Simulation summary

Crystal & System & Theory & Remark & Enthalpy at 298 K relative to the separated reactants [kJ/mol] \\
\hline
pre-reaction complex of the gas-phase ligand exchange AlF$_{3}$ + AlH(CH$_{3}$)$_{2}$ → AlHF$_{2}$ + Al(CH$_{3}$)$_{2}$F & singlet state & ωB97M-V//ωB97X-D3(BJ) & not checked against measurements & -157.4 \\
product complex of the gas-phase reaction Si(OCH3)3(CH2CH2CH3) + SiF(OH)(OSiH3)2 → Si(OCH3)2(CH2CH2CH3)(OSiF(OSiH3)2) + CH3OH & singlet; second reactant: a molecular model of a silanol beside a fluoride; surface modeled: silica & ωB97M-V//ωB97X-D3(BJ) & not checked against measurements & -75.3 \\
intermediate of the gas-phase ligand exchange Ti(N(CH3)2)4 + SiH2Cl2 → Ti(N(CH3)2)3Cl + SiH2ClN(CH3)2 & on the singlet surface but off the reaction path, with the old bonds as well as the new & PW6B95-D3(BJ)//ωB97X-D3(BJ) & not checked against measurements & -32.5 \\
reactant complex of the gas-phase oxidative addition Mo(CH2CHCH2)Cp(CO) + NH3 → MoH(CH2CHCH2)(NH2)Cp(CO) & singlet state & ωB97M-V//ωB97X-D3(BJ) & not checked against measurements & -113.2 \\
post-reactive complex for SiCl$_{3}$(CH$_{2}$CH$_{2}$CH$_{3}$) + Si(O)(OSiH$_{3}$)$_{3}$ → SiCl$_{3}$(CHCH$_{2}$CH$_{3}$) + Si(OH)(OSiH$_{3}$)$_{3}$ (gas phase) & doublet; second reactant: a molecular model of a non-bridging oxygen, which is an Si-O radical; surface modeled: silica & r2SCAN-D4//ωB97X-D3(BJ) & not checked against measurements & -128.9 \\
product complex of the gas-phase protolysis Pt(MeCp)(CH3)3 + CH3OH → Pt(CH3O)(CH3)3 + MeCpH & singlet; MeCpH: 1-methylcyclopentadiene & r2SCAN-D4//ωB97X-D3(BJ) & not checked against measurements & 47.2 \\
reactant complex of the gas-phase protolysis Al(CH3CH(CH3)O)(CH3)2 + HCOOH → Al(CH3CH(CH3)O)(HCOO)(CH3) + CH4 & singlet state & r2SCAN-D4//ωB97X-D3(BJ) & not checked against measurements & -79.7 \\
the product complex of the gas-phase abstraction MoCl5 + CH3 → MoCl4 + CH3Cl & triplet & ωB97M-V//ωB97X-D3(BJ) & not checked against measurements & -230.9 \\
Ru(CO)$_{4}$···CH$_{3}$OH precursor complex on the gas-phase oxidative-addition pathway to RuH(CH$_{3}$O)(CO)$_{4}$ & singlet state & PW6B95-D3(BJ)//ωB97X-D3(BJ) & not checked against measurements & -25.5 \\
reactant complex of the gas-phase abstraction Ir(acac)(CO)2 + Cl → Ir(CH3C(O)CHC(CH2)O)(CO)2 + HCl & doublet; acac: acetylacetonate & PBE0-D3(BJ)//ωB97X-D3(BJ) & not checked against measurements & -160.0 \\
the product complex of the gas-phase protolysis Cu(iPr-amd) + CH3OH → Cu(CH3O) + HiPr-amd & singlet; HiPr-amd: N,N'-diisopropylacetamidine, iPr-amd: N,N'-diisopropylacetamidinate & ωB97M-V//ωB97X-D3(BJ) & not checked against measurements & -134.8 \\
reactant complex for gas-phase abstraction from Al(CH$_{3}$)$_{2}$Cl by OH to give Al(CH$_{2}$)(CH$_{3}$)Cl and H$_{2}$O & multiplicity: doublet & ωB97M-V//ωB97X-D3(BJ) & not checked against measurements & -216.7 \\